DFT results

Q: What does r²SCAN give for CaMg intermetallic in Pm-3m, cubic?
A: The small-sphere absorption in water over the 400–700 nm range is 34 μm²/μm³ and the small-sphere absorption in water over the 700–1350 nm range is 7.5 μm²/μm³.